First-principles data

When the recoil ejection of Ru from the surface of pristine Ru(0001) after an uptake of 4.0 O atoms nm⁻² (kick along the outward normal to Ru, 9 Ru-Ru and 1 Ru-O bonds to the surface, 1.13 Å below the highest atom, 0.76 nm² cell at 0 K, one trajectory at 9.804 eV recoil) is calculated with r2SCAN molecular dynamics, the force pulling the Ru atom back toward the surface at 13.74 fs is 4.01 eV/Å, the force pulling the Ru atom back toward the surface at 25.51 fs is 2.35 eV/Å, the force pulling the Ru atom back toward the surface at 40.89 fs is 2.60 eV/Å, the force pulling the Ru atom back toward the surface at 58.16 fs is 2.80 eV/Å, the force pulling the Ru atom back toward the surface at 76.16 fs is 2.18 eV/Å and the force pulling the Ru atom back toward the surface at 97.16 fs is 1.93 eV/Å.